Calculated properties

* zinc-blende SiC, silicon-site nickel (Ni_Si), 3C polytype, charge +1, spin 1/2, about C3v symmetry, nucleus: C with 3 Si at 1.89 to 1.91 Å and 1 Ni at 1.93 Å, 1.93 Å from the atom with the most spin, mean of 3 alike: r2SCAN on HSE06 geometries net spin on the atom (in its Voronoi cell) 0.028 electrons
* diamond (C), palladium substitutional (Pd_C), charge 0, spin 1, about C3v symmetry, nucleus: Pd with 7 C at 1.85 to 2.50 Å, part of the defect and with the most spin: r2SCAN on HSE06 geometries net spin on the atom (in its Voronoi cell) 0.487 electrons